r²SCAN+SOC gives Ga3PNSb (Cm) a density of states within about 0.4 eV of the Fermi level of 0.129 states/eV per atom.

HSE gives Mg8Cu2AlZn (P422) ([001] axis strained uniaxially by +1%) a density of states within about 0.4 eV of the Fermi level of 0.315 states/eV per atom.

GGA-PBEsol gives Ga3AsBi2 (Cmc21) (on the lattice of Ga3AsSb2) a density of states within about 0.4 eV of the Fermi level of 0.098 states/eV per atom.

GAM gives SnPbSi4C2Ge4 (Cm) a density of states within about 0.4 eV of the Fermi level of 0.055 states/eV per atom.

SCAN predicts that Ta2Nb3HfC6 (P3m1) has a density of states within about 0.4 eV of the Fermi level of 0.309 states/eV per atom.

r²SCAN+SOC predicts that PdPt5Cu2 (I4/mmm) has a density of states within about 0.4 eV of the Fermi level of 1.125 states/eV per atom and an energy of mixing from Pt3Cu and Pd3Cu in the P4/mmm structure of -15.24 meV/atom.

HSE predicts that Rh3AuZn2 (P4/mmm) has a density of states within about 0.4 eV of the Fermi level of 0.598 states/eV per atom.

r²SCAN+SOC gives Mo2Ru2CoIrSi6 (Fmm2) (+3.6% shear strain between [010] and [001]) a density of states within about 0.4 eV of the Fermi level of 0.401 states/eV per atom, an energy relative to the unstrained cell of 2.177 meV/atom and a shear stress of 1.474 GPa.

GGA-PBEsol gives Ba2Mg3CdGe4 (C222) a density of states within about 0.4 eV of the Fermi level of 0.352 states/eV per atom, a shear modulus (Hill average) of 32.42 GPa, a Young's modulus (Hill average) of 79.69 GPa, a highest zone-centre vibration of the computed cell of 264.1 cm⁻¹, an energy of mixing from BaMg2Ge2 and BaCd2Ge2 in the I4/mmm structure of -8.672 meV/atom and a Poisson's ratio (Hill average) of 0.229.

GGA-PBEsol predicts that ScAu4 (I4/m) has a density of states within about 0.4 eV of the Fermi level of 0.263 states/eV per atom and a highest zone-centre vibration of the computed cell of 231.2 cm⁻¹.

optB88-vdW predicts that TiAg2 (P6/mmm) has a density of states within about 0.4 eV of the Fermi level of 0.866 states/eV per atom.

HISS predicts that D022 tantalum trialuminide (I4/mmm) has a density of states within about 0.4 eV of the Fermi level of 0.110 states/eV per atom and a highest zone-centre vibration of the computed cell of 373.8 cm⁻¹.

HSE gives Zr8FeNiCo2 (P422) a density of states within about 0.4 eV of the Fermi level of 0.722 states/eV per atom, a highest zone-centre vibration of the computed cell of 259.3 cm⁻¹ and an energy of mixing from Zr4FeCo and Zr4NiCo in the I422 structure of 4.488 meV/atom.

HSE gives rock-salt hafnium carbide (Fm-3m) a density of states within about 0.4 eV of the Fermi level of 0.082 states/eV per atom.

r²SCAN gives Zr2CN (P4mm) a density of states within about 0.4 eV of the Fermi level of 0.243 states/eV per atom.

DFT-LDA predicts that Pd6HfSn (Fm-3m) has a density of states within about 0.4 eV of the Fermi level of 0.189 states/eV per atom, a shear modulus (Hill average) of 88.44 GPa, a Young's modulus (Hill average) of 232.7 GPa, a highest zone-centre vibration of the computed cell of 229.8 cm⁻¹, an energy of mixing from Pd3Sn and Pd3Hf in the Pm-3m structure of 14.24 meV/atom and a Poisson's ratio (Hill average) of 0.315.